formula  case  functional  remark  lattice thermal conductivity at 300 K (with only the defect's force-constant change) [W/(m K)]
3C-SiC  O at the C position, net charge +1, 1 unpaired e⁻, 1E20 defects/cc, free-carrier scattering omitted  PBEsol (partly with r2SCAN force constants) + T-matrix and Boltzmann transport  the same calculation in r2SCAN missed its lab check on dopants that give free carriers; the defect's scattering is probably a little low; leaves out scattering by the defect's spin or reorientation  247